Calculated properties

Calculations on O in place of one Si atom in the top plane of the Si-terminated tetragonal WSi2(112) surface (O relaxes off the site) with rev-vdW-DF2 (remark: this method missed its lab check on pure metals) yield a substitution energy (O taken from gaseous H2O minus H2, Si returned to solid Si) of -0.07 eV and a segregation energy (from the like site 4.4 Å deep, negative if this site is favored) of -3.37 eV.

With ωB97M-V/SMD//B3LYP-D4 with no outer waters and a literature proton hydration energy, we obtain for the aqueous half-reaction [Ti(OH)4(H2O)2] + e⁻ ⇌ [Ti(OH)4(H2O)]⁻ + H2O (remark: this method missed its lab check; the method's mean absolute error on like measurements is 0.49 V) a standard reduction potential vs SHE of -0.86 V.